Within VASP (HSE06, coarse mesh), the AlGaIn₂Sb₄ structure under an imposed strain of −2% is found to have a radiative coefficient B of 1.93 10⁻¹⁰ cm³/s, a direct hole Auger coefficient Cp (log10) of -29.90 cm⁶/s and an energy of the lowest X or L valley above the Γ valley of -0.0907 eV.